{"compound": "Pd₂PtTe₃Se₃", "space_group": "#146", "system": "nanosheet, 3 layers", "method": "r2SCAN+rVV10", "remark": "doubtful", "work function [eV]": 4.59}
{"compound": "Pt3Pd2", "space_group": "I4/mmm", "system": "(110) surface, 3.9 Å film", "method": "N12", "work function [eV]": 5.22}
{"compound": "Ag₅Pt(1 1 0) slab", "space_group": "#123", "system": "6.0 Å film", "method": "rev-vdW-DF2", "work function [eV]": 4.80}
{"compound": "FeVTa₆(1 0 0) slab", "space_group": "#139", "system": "6.7 Å film", "method": "GAM", "work function [eV]": 4.53}
{"compound": "Al₃Au₂RhZrHf₂(0 1 0) slab", "space_group": "#38", "system": "5.8 Å film", "method": "DFT-PBEsol", "work function [eV]": 3.71}
{"compound": "Co₂TiSi", "system": "slab model of the (110) surface, about 8 Å thick, with Fe for the outermost Co", "method": "SOGGA", "work function [eV]": 4.38}
{"compound": "Mg8Bi", "space_group": "I4/mmm", "system": "(110) surface, 13.7 Å film", "method": "DFT-r2SCAN", "work function [eV]": 3.79}
{"compound": "HfAu5Zn4", "space_group": "P4/mmm", "system": "(110) surface, 8.8 Å film", "method": "DFT-HSE06", "work function [eV]": 4.52}
{"compound": "Zr2InN", "system": "(11-20) film, about 10 Å thick (on the ordered crystal's own axes), with Al for the outermost In", "method": "DFT-HSE06", "work function [eV]": 3.18}
{"compound": "Ni₃Co₄Ru(1 1 0) slab", "space_group": "#25", "system": "6.1 Å film", "method": "DFT-r2SCAN", "remark": "doubtful", "work function [eV]": 4.94}
{"compound": "Cu₂RhMg₃(1 1 0) slab", "space_group": "#123", "system": "8.9 Å film", "method": "r2SCAN+SOC", "work function [eV]": 4.05}
{"compound": "NiPd₂Sb₆(101̄0) slab", "space_group": "#162", "system": "17.2 Å film", "method": "DFT-r2SCAN", "work function [eV]": 4.67}
{"compound": "AlWTaTi", "system": "slab model of the (110) surface, about 12 Å thick, with Ag for the outermost Al", "method": "SOGGA", "work function [eV]": 4.66}
{"compound": "Bi₂AgF₈(1 1 0) slab", "space_group": "#12", "system": "10.5 Å film", "method": "DFT (LDA)", "work function [eV]": 7.15}
{"compound": "IrRu₅Nb₄(1 0 0) slab", "space_group": "#2", "system": "8.9 Å film", "method": "optB86b-vdW", "work function [eV]": 4.39}
{"compound": "Sn₂Pd₃Sc₂(112̄0) slab", "space_group": "#160", "system": "6.8 Å film", "method": "HISS", "work function [eV]": 4.10}